First-principles data

Q: What does r2SCAN give for hexagonal Ta2V3Ge (space group P6_3/mmc)?
A: The K0 is 199 GPa.

Q: What does r2SCAN+rVV10 give for monoclinic Pb4(CO3)Cl6·H2O (space group P2_1/m)?
A: The number of electrons in occupied 6s states per Pb atom is 2.0, the centre of gravity of the occupied Pb 6s states with respect to the top of the valence band is -5.51 eV, the number of electrons in occupied 6p states per Pb atom is 0.9, the centre of gravity of the occupied Pb 6p states with respect to the top of the valence band is -2.66 eV, the number of electrons in occupied 1s states per H atom is 0.4 and the centre of gravity of the occupied H 1s states with respect to the top of the valence band is -7.34 eV.

Task: estimate the r2SCAN result for monoclinic Sc5O5N (space group C2/m).
Answer: average atomic basin volume of scandium from Bader analysis 8.9 Å³, average atomic basin volume of oxygen from Bader analysis 13.9 Å³ and average atomic basin volume of nitrogen from Bader analysis 13.7 Å³

Task: estimate the r2SCAN result for trigonal Sc3ZrAl8 (space group P3m1).
Answer: intensity reflection coefficient at 450 nm 54 %, intensity reflection coefficient at 550 nm 56 %, intensity reflection coefficient at 633 nm 58 % and intensity reflection coefficient at 650 nm 58 %

Q: What does r2SCAN give for ZrZn5 (space group P6/mmm)?
A: The Re εr at 633 nm wavelength is 5.4 and the imaginary part of the dielectric constant at a wavelength of 633 nm is 24.

Task: estimate the r2SCAN result for orthorhombic Cu2CdSnSe2S2 (space group Fmm2).
Answer: CBM effective mass 0.09 m_0

Q: What does r2SCAN give for tetragonal Ba2Sc2Sn2O (space group I4/mmm)?
A: The DOS at the Fermi level is 0.008 per eV per atom.

Task: estimate the r2SCAN result for rhombohedral Zr6IrIn (space group R-3).
Answer: lightness in the CIE L*a*b* color space 81, colour parameter a* 0.00, CIELAB b* 6 and chroma C* 6

Task: estimate the r2SCAN+rVV10 result for orthorhombic ordered Cd0.5Zn0.5Te0.5Se0.5 (space group I2_12_12_1).
Answer: shear modulus of elasticity 19.4 GPa, E 51.9 GPa, Poisson's ratio 0.34, calculated density 5.68 g/cc, inverse volume compressibility 53.0 GPa and universal anisotropy index A^U 0.87

Q: What does r2SCAN give for monoclinic YPd8In2 (space group C2/m)?
A: The ε″ (interband, 0.5 eV) is 85, the ε″ (interband, 0.75 eV) is 55, the ε″ (interband, 1 eV) is 37, the ε″ (interband, 1.25 eV) is 26, the ε″ (interband, 1.5 eV) is 21 and the ε″ (interband, 2 eV) is 17.

Task: estimate the r2SCAN result for monoclinic MnNi8Al2 (space group C2/m).
Answer: total magnetic moment per atom 0.62 μB per atom

Q: What does r2SCAN give for tetragonal CoNi9Ge2 (space group P4/mmm)?
A: The principal EFG component Vzz at the Co site is -5.34 ×10²¹ V/m², the EFG asymmetry parameter η at the Co site is 0.00, the Co NQCC (absolute value) is 54.3 MHz, the highest nuclear quadrupole resonance frequency of cobalt is 11.6 MHz, the principal EFG component Vzz at the Ge site is 0.46 ×10²¹ V/m² and the EFG asymmetry parameter η at the Ge site is 0.00.

Q: What does r2SCAN+rVV10 give for 121Sb Mössbauer spectroscopy of hexagonal SrAuSb (space group P6_3/mmc)?
A: The isomeric shift of Sb referred to InSb is 1.40 mm/s, the Mössbauer quadrupole coupling of antimony is 9.74 mm/s, the principal EFG component Vzz at the Sb site is -22.2 ×10²¹ V/m² and the EFG asymmetry parameter η at the Sb site is 0.00.

Q: What does r2SCAN give for monoclinic KYP4O12 (space group P2_1)?
A: The convex hull distance ΔE_hull is 0.0 meV per atom, the atomisation energy per atom is 5.58 eV atom⁻¹ and the calculated density is 3.12 g/cc.

Task: estimate the r2SCAN+rVV10 result for monoclinic C4H12N6NiS2 (space group P2_1/c).
Answer: N–H nearest-neighbor distance 1.01 Å, C–H nearest-neighbor distance 1.09 Å, C–N nearest-neighbor distance 1.30 Å, C–S nearest-neighbor distance 1.76 Å and Ni–N nearest-neighbor distance 1.90 Å

Q: What does r2SCAN give for rhombohedral Tm2Zn17 (space group R-3m)?
A: The Re εr at 633 nm wavelength is -1.2 and the imaginary part of the dielectric constant at a wavelength of 633 nm is 28.